Computed values

Within r²SCAN, YMnSi₂ [P2₁/m, No. 11] is found to have an elastic constant (C46) of 4.3 GPa.

Y₂RuGeSi [C2/m, No. 12] was studied in r²SCAN, where its elastic constant (C44) equals 66.8 GPa, its elastic constant (C55) equals 53.8 GPa, its elastic constant (C66) equals 82.1 GPa, its elastic constant (C15) equals -11.4 GPa, its elastic constant (C25) equals -2.7 GPa and its elastic constant (C35) equals 10.0 GPa.

Within r²SCAN, Y₅AlSe₄ [I4/m, No. 87] is found to have an elastic constant (C11) of 155 GPa, an elastic constant (C12) of 36.2 GPa, an elastic constant (C13) of 21.1 GPa, an elastic constant (C33) of 185 GPa, an elastic constant (C44) of 31.5 GPa and an elastic constant (C66) of 45.0 GPa.

C₃H₉Li₂NO₇S [P1̄, No. 2] was studied in r²SCAN+rVV10, where its elastic constant (C24) equals 5.0 GPa, its elastic constant (C25) equals -0.4 GPa, its elastic constant (C26) equals 2.7 GPa, its elastic constant (C34) equals 8.0 GPa, its elastic constant (C35) equals 2.8 GPa and its elastic constant (C36) equals 2.8 GPa.